{"compound": "InGaZnO₄ (amorphous)", "system": "O atom (bonded to 1 In and 2 Ga; 3.48 Å from the defect) at interstitial H (charge -1; as a hydroxyl; nearest metals Zn at 2.4 Å, Ga at 2.5 Å, Ga at 2.7 Å, Zn at 2.9 Å and Zn at 2.9 Å)", "method": "r2SCAN meta-GGA", "remark": "such values missed their lab check; a learned potential made the glass; it may ionize in a larger cell; metals trap two of the electrons, and in HSE06 such forms are almost never as stable as charge +1", "quadrupole coupling C_Q of ¹⁷O [MHz]": 5.07, "field-gradient asymmetry η": 0.38}